[binary-encounter-Bethe (BEB) theory on Hartree-Fock orbitals with an ωB97M-V threshold] gaseous Ge(OMe)2, name: dimethoxogermanium (remark: not checked against measurements): Maxwell-averaged electron ionisation rate coefficient ⟨σv⟩ at Te = 2 eV = 2.3e-16 m³/s, Maxwell-averaged electron ionisation rate coefficient ⟨σv⟩ at Te = 3 eV = 2e-15 m³/s, Maxwell-averaged electron ionisation rate coefficient ⟨σv⟩ at Te = 5 eV = 1.3e-14 m³/s, Maxwell-averaged electron ionisation rate coefficient ⟨σv⟩ at Te = 10 eV = 7.4e-14 m³/s
[HSE06 on r²SCAN geometries] non-crystalline In–Ga–Zn oxide with [In]:[Ga]:[Zn] = 4:1:1, In atom (neighbours O at 2.16, 2.20, 2.20, 2.31 and 2.44 Å; H at 1.86 Å; nearest metal In at 3.09 Å; 1.86 Å from the defect) at interstitial H (charge -1; as H on metal; nearest metals In at 1.9 Å, In at 2.2 Å, In at 2.5 Å, In at 2.6 Å and Zn at 3.2 Å) (remark: such values missed their lab check, which had only other elements; a learned potential made the glass; usually not the lowest form at this charge; includes a lasting rearrangement of the glass): nuclear quadrupole interaction constant C_Q(¹¹⁵In) = 274 MHz, EFG asymmetry parameter η = 0.68